{"formula": "vanadium disulfide", "case": "two-dimensional (2D) nanosheet", "xc": "r²SCAN", "remark": "without LO-TO splitting", "highest-frequency Γ mode without LO–TO splitting [1/cm]": 443}